[rev-vdW-DF2//r2SCAN+rVV10] surface formed by adsorbing HCl on bare MgO(100) at an areal density of 11.4 nm⁻², removal of one surface atom as H2O(g), simulation cell with a 1.41 nm² cross-section parallel to the surface (remark: not checked against measurements; a rebuilt layer, which a real surface needn't reach; an upper bound): lowest-energy removal cost among the sites examined, any ligands taken off the surface = 1.08 eV
[r2SCAN+rVV10] Si(111) bearing one Cl per top Si atom, following adsorption of 5.2 Cl per nm², removal of one surface atom as SiCl4(g), simulation cell with a 1.15 nm² cross-section parallel to the surface (remark: not checked against measurements; a rebuilt layer, which a real surface needn't reach; an upper bound): lowest-energy removal cost among the sites examined, any ligands taken off the surface = 2.97 eV
[RPBE//r2SCAN+rVV10] H/Rh(111) with 8.0 H atoms nm⁻² adsorbed on the originally clean surface, removal of one surface atom as Rh(g), simulation cell with a 0.75 nm² cross-section parallel to the surface (remark: not checked against measurements; an upper bound; its electronic state is in doubt; r2SCAN+rVV10's magnetism here may be an artefact): lowest-energy removal cost among the sites examined, any ligands taken off the surface = 5.98 eV
[RPBE//r2SCAN+rVV10] H/Pt(111) with 3.7 H atoms nm⁻² adsorbed on the originally clean surface, removal of one surface atom as PtH(g), simulation cell with a 0.80 nm² cross-section parallel to the surface (remark: not checked against measurements; an upper bound; r2SCAN+rVV10's magnetism here may be an artefact): lowest-energy removal cost among the sites examined, any ligands taken off the surface = 4.96 eV
[r2SCAN+rVV10] fluorinated (110) face of rutile-phase SnO₂ with, per square nanometer, 4.7 terminal and 4.7 bridging fluorine atoms and an additional 1.6 adsorbed HF, removal of one surface atom as H2O(g), simulation cell with a 1.29 nm² cross-section parallel to the surface (remark: not checked against measurements; an upper bound; sensitive to the slab's thickness): lowest-energy removal cost among the sites examined, any ligands taken off the surface = 4.20 eV
[rev-vdW-DF2//r2SCAN+rVV10] Cl/Ni(111) with 19.2 Cl atoms nm⁻² adsorbed on the originally clean surface, removal of one surface atom as NiCl2(g), simulation cell with a 0.62 nm² cross-section parallel to the surface (remark: not checked against measurements; a lower structure may exist; a rebuilt layer, which a real surface needn't reach; an upper bound; its electronic state is in doubt): lowest-energy removal cost among the sites examined, any ligands taken off the surface = 1.95 eV
[r2SCAN+rVV10] F/Al(100) with 25.1 F atoms nm⁻² adsorbed on the originally clean surface, removal of one surface atom as AlF3(g), simulation cell with a 1.27 nm² cross-section parallel to the surface (remark: not checked against measurements; a rebuilt layer, which a real surface needn't reach; an upper bound): lowest-energy removal cost among the sites examined, any ligands taken off the surface = 5.41 eV
[rev-vdW-DF2//r2SCAN+rVV10] F/Cu(110) with 16.7 F atoms nm⁻² adsorbed on the originally clean surface, removal of one surface atom as CuF2(g), simulation cell with a 0.72 nm² cross-section parallel to the surface (remark: not checked against measurements; a rebuilt layer, which a real surface needn't reach; an upper bound): lowest-energy removal cost among the sites examined, any ligands taken off the surface = 2.46 eV
[RPBE//r2SCAN+rVV10] initially clean bixbyite In₂O₃(111) with 5.1 O atoms per nm² each replaced by 2 Cl, removal of one surface atom as InCl3(g), simulation cell with a 1.78 nm² cross-section parallel to the surface (remark: not checked against measurements; a rebuilt layer, which a real surface needn't reach; an upper bound): lowest-energy removal cost among the sites examined, any ligands taken off the surface = -0.17 eV
[RPBE//r2SCAN+rVV10] Cl/Mo(100) with 7.6 Cl atoms nm⁻² adsorbed on the originally clean surface, removal of one surface atom as MoCl5(g), simulation cell with a 0.79 nm² cross-section parallel to the surface (remark: not checked against measurements; an upper bound; r2SCAN+rVV10's magnetism here may be an artefact): lowest-energy removal cost among the sites examined, any ligands taken off the surface = 7.95 eV
[r2SCAN+rVV10] initially bare GaN(10-10), after adsorbing 3.0 HF per nm², removal of one surface atom as NH3(g), 0.99 nm² cell (remark: not checked against measurements; an upper bound): lowest-energy removal cost among the sites examined, any ligands taken off the surface = 6.21 eV
[r2SCAN+rVV10] F/Ir(111) with 11.8 F atoms nm⁻² adsorbed on the originally clean surface, removal of one surface atom as IrF6(g), simulation cell with a 0.76 nm² cross-section parallel to the surface (remark: not checked against measurements; an upper bound): lowest-energy removal cost among the sites examined, any ligands taken off the surface = 6.36 eV
[RPBE//r2SCAN+rVV10] otherwise bare anatase TiO₂(101) slab carrying 7.8 adsorbed HF per nm², removal of one surface atom as TiF4(g), simulation cell with a 1.16 nm² cross-section parallel to the surface (remark: not checked against measurements; a rebuilt layer, which a real surface needn't reach; an upper bound): lowest-energy removal cost among the sites examined, any ligands taken off the surface = 1.31 eV
[r2SCAN+rVV10] I-covered NiAl(110) at a coverage of 4.3 I atoms/nm², starting from the clean surface, removal of one surface atom as AlI3(g), simulation cell with a 0.92 nm² cross-section parallel to the surface (remark: not checked against measurements; an upper bound): lowest-energy removal cost among the sites examined, any ligands taken off the surface = 5.29 eV
[rev-vdW-DF2//r2SCAN+rVV10] initially bare Ag(100), after adsorbing 12.0 Cl per nm², removal of one surface atom as AgCl(g), 1.33 nm² cell (remark: not checked against measurements; a rebuilt layer, which a real surface needn't reach; an upper bound): lowest-energy removal cost among the sites examined, any ligands taken off the surface = 2.17 eV
[rev-vdW-DF2//r2SCAN+rVV10] Br-substituted AlN(0001) (9.0 NH₂ replaced per nm², top Al initially 75% NH₂-capped and 25% NH₃-capped), removal of one surface atom as AlBr3(g), simulation cell with a 1.00 nm² cross-section parallel to the surface (remark: not checked against measurements; a rebuilt layer, which a real surface needn't reach; an upper bound; the polar slab has an unscreened field): lowest-energy removal cost among the sites examined, any ligands taken off the surface = 0.80 eV